First-principles data

We ran ωB97M-V//ωB97X-D3(BJ) on gaseous ScCl2Br (name: bromodichloroscandium) and found that its weight of Sc-centered 3d orbitals in the relaxed anion's excess-electron orbital is 59 %, its weight of Sc-centered 4s orbitals in the relaxed anion's excess-electron orbital is 23 %, its contribution from outside the free atoms' occupied shells to the extra electron's orbital in the optimised anion is 18 % and its RMS orbital radius of the additional electron in the relaxed negative ion is 1.5 angstrom.